First-principles data

Compound & Symmetry & Theory & Result \\
\hline
Ti3Se & #82 & r²SCAN & shear modulus 63 GPa; elastic modulus 164 GPa \\
titanium tin carbide MAX phase & - & r²SCAN & formation energy per atom -0.80 eV/atom \\
Pt5Cu4 & #164 & r²SCAN & calculated density 16.43 g/cm^3; energy above the convex hull of competing phases 10 meV atom⁻¹; cohesive energy (E_coh) 5.05 eV/atom; density of states at the Fermi level 0.59 per eV per atom \\
LiPr4Sn8 & #25 & r²SCAN & calculated density 7.05 g/cm^3; energy above the convex hull of competing phases 0 meV atom⁻¹; density of states at the Fermi level 0.37 per eV per atom \\